At the DFT (PBEsol) level, Ta3N5 [Cmcm] (-3% biaxial strain in the (001) plane, other dimensions held) shows a m_e* of 0.34 m_0.